Simulation summary

Compound	Space group	Theory	DOS at the Fermi level [per eV per atom]
cubic La$_4$NiAl$_{12}$	Im$\bar{3}$m	DFT-r2SCAN	0.28